{"formula": "cubic elemental silicon (Si)", "sg": "Fd-3m", "case": "positive (interstitial-type) Frank partial with an B interstitial, Burgers vector 1/3⟨111⟩, line along ⟨110⟩, fault plane (111), core structure: 5/7 ring, with every atom fourfold, one defect per 15.4 Å of line", "xc": "r²SCAN", "remark": "this method missed its lab check", "binding energy to the dislocation (positive if they attract, Fermi level 0.16 eV above the valence band) [eV]": 1.91, "binding energy to the dislocation (positive if they attract, Fermi level 0.42 eV above the valence band) [eV]": 2.31}